rev-vdW-DF2 run on adsorbed MoO₂F₂ on Mo(110) finished: shortest bond between an Mo atom of the adsorbate and an Mo atom of the surface = 2.56 Å, minimum adsorbate–surface O–Mo distance = 2.10 Å, intra-adsorbate Mo–F bond length = 1.89 Å, intra-adsorbate Mo–O bond length = 2.12 Å
rev-vdW-DF2 run on MoO(OH) adsorbate on the mixed molybdenum/nitrogen termination of beta-Mo₂N(001) finished: shortest bond between an Mo atom of the adsorbate and an Mo atom of the surface = 2.61 Å, minimum adsorbate–surface O–Mo distance = 2.04 Å, d_max(Mo-O) within the adsorbate = 2.02 Å, intra-adsorbate O–H bond length = 0.97 Å